monoclinic zirconium(IV) oxide (P21/c), Mn_Zr by r2SCAN with HSE06 band edges (remark: the carriers may be the host's own; a charge may not be stable; this method missed its lab check) → q_max (stable charge states) 2 e
sphalerite zinc monoselenide, Ag_Zn by DD-RSH-CAM (remark: a further charge may be stable; this method missed its lab check) → q_max (stable charge states) 0.00 e, minimum stable charge state -1 e
cubic ordered In0.75Al0.25As (P-43m), Ru_i, chemically ordered alloy by HSE (remark: a lower state may be missing; a charge may not be stable; this method missed its lab check) → q_max (stable charge states) 2 e
3C-carborundum, Cl_C by r2SCAN with HSE06 band edges (remark: a further charge may be stable) → q_max (stable charge states) 3 e, minimum stable charge state 0.00 e